Computed values

We ran DFT-r2SCAN on K4(O2)6Br in Im-3 and found that its K 3p orbital occupancy per atom is 6.0, its barycentre of the filled part of the K 3p band referenced to the valence band edge Ev is -13.10 eV, its Br 4p orbital occupancy per atom is 5.8, its barycentre of the filled part of the Br 4p band referenced to the valence band edge Ev is -1.60 eV, its O 2p orbital occupancy per atom is 4.0 and its barycentre of the filled part of the O 2p band referenced to the valence band edge Ev is -5.14 eV. We ran DFT-r2SCAN on La5Co2Sn in I4/mcm and found that its Sn 5s orbital occupancy per atom is 1.4, its normalized first moment of the occupied Sn 5s projected density of states about EF is -7.10 eV, its Sn 5p orbital occupancy per atom is 3.0 and its normalized first moment of the occupied Sn 5p projected density of states about EF is -1.70 eV. We ran r2SCAN+rVV10 on C17H14O6S in P-1 and found that its C 2p orbital occupancy per atom is 2.8, its barycentre of the filled part of the C 2p band referenced to the valence band edge Ev is -4.87 eV, its H 1s orbital occupancy per atom is 0.7, its barycentre of the filled part of the H 1s band referenced to the valence band edge Ev is -5.43 eV, its O 2p orbital occupancy per atom is 4.5 and its barycentre of the filled part of the O 2p band referenced to the valence band edge Ev is -4.15 eV. When Cs3NiCl7 in P4/mbm is calculated with r2SCAN+U+rVV10, the Cs 5p orbital occupancy per atom is 6.0, the barycentre of the filled part of the Cs 5p band referenced to the valence band edge Ev is -6.15 eV, the Ni 3d orbital occupancy per atom is 8.3, the barycentre of the filled part of the Ni 3d band referenced to the valence band edge Ev is -3.80 eV, the Cl 3p orbital occupancy per atom is 5.5 and the barycentre of the filled part of the Cl 3p band referenced to the valence band edge Ev is -1.55 eV. We ran DFT-r2SCAN on β-sodium azide and found that its N 2p orbital occupancy per atom is 3.3 and its barycentre of the filled part of the N 2p band referenced to the valence band edge Ev is -4.26 eV. When Tl3Mn2I8 in C2/m is calculated with r2SCAN+U+rVV10, the Tl 6s orbital occupancy per atom is 1.9, the normalized first moment of the occupied Tl 6s projected density of states about EF is -4.23 eV, the Tl 6p orbital occupancy per atom is 1.0, the Mn 3d orbital occupancy per atom is 5.3, the normalized first moment of the occupied Mn 3d projected density of states about EF is -3.96 eV and the I 5p orbital occupancy per atom is 5.4. We ran DFT-r2SCAN on Li4ZrNbTe2O12 in P1 and found that its Zr 4d orbital occupancy per atom is 1.7, its normalized first moment of the occupied Zr 4d projected density of states about EF is -5.80 eV, its Nb 4d orbital occupancy per atom is 2.5, its normalized first moment of the occupied Nb 4d projected density of states about EF is -6.06 eV, its Te 5s orbital occupancy per atom is 0.9 and its normalized first moment of the occupied Te 5s projected density of states about EF is -11.21 eV. When Ag5SbO4 in C2/m is calculated with DFT-r2SCAN, the O 2p orbital occupancy per atom is 5.1 and the normalized first moment of the occupied O 2p projected density of states about EF is -3.92 eV. We ran r2SCAN+U on Cr2Am(P2O7)2 in P-1 and found that its P 3p orbital occupancy per atom is 1.0, its barycentre of the filled part of the P 3p band referenced to the valence band edge Ev is -9.05 eV, its O 2p orbital occupancy per atom is 4.8 and its barycentre of the filled part of the O 2p band referenced to the valence band edge Ev is -6.81 eV. When Ba4YCu3O9 in Pm-3n is calculated with DFT-r2SCAN, the Ba 5p orbital occupancy per atom is 5.9, the normalized first moment of the occupied Ba 5p projected density of states about EF is -11.61 eV, the Y 4d orbital occupancy per atom is 1.4, the normalized first moment of the occupied Y 4d projected density of states about EF is -3.44 eV, the Cu 3d orbital occupancy per atom is 9.2 and the normalized first moment of the occupied Cu 3d projected density of states about EF is -3.06 eV. We ran DFT-r2SCAN on V4MoRu in P4/mmm and found that its V 3d orbital occupancy per atom is 3.9, its normalized first moment of the occupied V 3d projected density of states about EF is -1.79 eV, its Mo 4d orbital occupancy per atom is 5.4, its normalized first moment of the occupied Mo 4d projected density of states about EF is -2.28 eV, its Ru 4d orbital occupancy per atom is 7.3 and its normalized first moment of the occupied Ru 4d projected density of states about EF is -3.30 eV. When Ta4Mo3Fe in Pmmm is calculated with DFT-r2SCAN, the Ta 5d orbital occupancy per atom is 3.9, the normalized first moment of the occupied Ta 5d projected density of states about EF is -2.31 eV, the Mo 4d orbital occupancy per atom is 5.4, the normalized first moment of the occupied Mo 4d projected density of states about EF is -2.17 eV, the Fe 3d orbital occupancy per atom is 6.8 and the normalized first moment of the occupied Fe 3d projected density of states about EF is -2.02 eV. When Mg3RuPd2Sn3 in P-62m is calculated with DFT-r2SCAN, the Sn 5p orbital occupancy per atom is 3.1 and the normalized first moment of the occupied Sn 5p projected density of states about EF is -3.39 eV. When Ga2SiF6 in Pnnm is calculated with DFT-r2SCAN, the F 2p orbital occupancy per atom is 5.6 and the barycentre of the filled part of the F 2p band referenced to the valence band edge Ev is -4.73 eV. When Zr2NiCu3Si4 in P-4m2 is calculated with DFT-r2SCAN, the Si 3p orbital occupancy per atom is 3.2 and the normalized first moment of the occupied Si 3p projected density of states about EF is -4.38 eV. When NbCr2P in Cmcm is calculated with DFT-r2SCAN, the Nb 4d orbital occupancy per atom is 4.4, the normalized first moment of the occupied Nb 4d projected density of states about EF is -2.44 eV, the Cr 3d orbital occupancy per atom is 5.1, the normalized first moment of the occupied Cr 3d projected density of states about EF is -2.18 eV, the P 3p orbital occupancy per atom is 3.7 and the normalized first moment of the occupied P 3p projected density of states about EF is -5.18 eV.